First-principles data

HSE12s gives the Ag2GeS2Se(110) surface (space group Cmc21) (12.0 Å film) a calculated E_g^dir of 2.204 eV.